In_Ga–Li_Ga in hexagonal gallium nitride (charge 0, spin 1, about C1 symmetry, nucleus: Ga with 4 N at 1.93 to 1.95 Å, 3.32 Å from the atom with the most spin) was studied in HSE06 (remark: the isotropic part lacks core polarization), where its isotropic hf interaction constant a of ⁶⁹Ga equals -49.6 MHz and its dipolar hyperfine coupling T(⁶⁹Ga) (A∥ = A_iso + 2T) equals -0.69 MHz.